First-principles data

crystal  symmetry  case  functional  remark  result  measured
ZnAlAsS  R3m  -  DFT-PBEsol  -  stiffness matrix element C13 40.38 GPa; stiffness matrix element C33 141.4 GPa; stiffness matrix element C44 32.28 GPa; polycrystalline Poisson's ratio ν (Hill average) 0.283; isotropic aggregate V_P 5.573 km/s; polycrystalline transverse sound velocity 3.064 km/s  -
titanium ruthenium carbide Ti₂Ru₂C₃  C2/m  -  OFR2  -  DOS within ~0.2 eV of E_F 0.621 states/eV per atom  -
strontium titanium tin oxide Sr₃Ti₂SnO₉  P3̄m1  -  rigid-ion Morse (force field)  -  B_0 164 GPa  -
Ba-Cd-Cu compound Ba₂CdCu  R3m  keeping the Ba₂AgCu lattice  MACE-MPA-0 (machine-learned potential)  without LO-TO splitting  highest-frequency Γ mode without LO–TO splitting 126 cm-1  -
Ga₂BiSbO₈  Cmmm  -  DFT-HSE06  -  cell volume per atom 11.2 Å³ per atom  -
KNa₂TlBrCl₃  Pm  +3% biaxial strain in (001), no Poisson relaxation  SevenNet-0 (machine-learned potential)  -  energy difference ΔE with respect to the unstrained lattice 6.374 meV per atom; average in-plane normal stress (+ tensile, − compressive) 1.101 GPa  -
ordered Sn₀.₁Si₀.₉  Imm2  -  DFT-HSE06  -  cell volume per atom 21.3 Å³ per atom  -
rubidium lead iodide (RbPbI₃)  I4/mcm  -  DFT-r2SCAN  -  formation energy -1.28 eV atom⁻¹  -
AlNbO4  P2/c  -  DFT-PBEsol  doubtful  directional harmonic mean hole mass ⟨1/m_h*⟩⁻¹ 2.076 m0  -
Zr-Ir-Zn compound ZrIr₂Zn  P4/mmm  (110) biaxial strain, ε = +0.75%  r2SCAN+SOC  -  cell volume per atom 15.7 Å³ per atom  -
Rb2Cs2Zn4As3P  Cm  -  DFT-HSE06  -  ρ 4.477 g/cc; average nearest-neighbor distance ⟨d_NN⟩ 2.859 Å; a 23.93 Å; unit-cell parameter b 4.235 Å; c lattice constant 7.337 Å; conventional unit cell angle β 107.9 deg  -
magnesium zirconium nitride MgZr₃N  Pmmm  (100) biaxial strain, ε = -1.2%  r2SCAN+SOC  -  cell volume per atom 18.8 Å³ per atom  -
barium indium oxide BaIn₂O₄  I4₁/amd  keeping the BaAu₂O₄ lattice  r2SCAN+D3(BJ)-ATM  -  static dielectric constant 10.3  -
B1 indium nitride  -  ε_[111] = +1%, uniaxial  DFT-PBEsol  -  DOS within ~0.2 eV of E_F 0.026 states/eV per atom; energy difference ΔE with respect to the unstrained lattice 1.176 meV per atom; uniaxial stress (tension positive) 3.013 GPa  -
cadmium lanthanum oxide CdLa₃O  Pm3̄m  -  SG4  doubtful  DOS within ~0.2 eV of E_F 0.648 states/eV per atom  -
Fe-Ni compound FeNi₃  I4/mmm  keeping the FePd₃ lattice  DFT-PBEsol  -  DOS within ~0.2 eV of E_F 1.273 states/eV per atom; average v_F 2.117 10⁵ m/s; DOS spin polarization near E_F -70.50 %; maximum site-projected spin moment 3.149 μB  unstrained FeNi3 (phase not stated): ordered moment = 2.91 μB (for Fe)